Calculated properties

metavariscite AlPO4·2H2O, (001) surface plane, half a layer of H termination above O, H, O, O, PH, AlO, O, H, O and OH, from the bulk band edges
functional: r2SCAN
ionisation energy: 8.18 eV

Cs1 Gd1 S2 (space group R-3m), (0001) surface plane, half a layer of Cs termination above S, from the bulk band edges
functional: HSE06
ionisation energy: 2.31 eV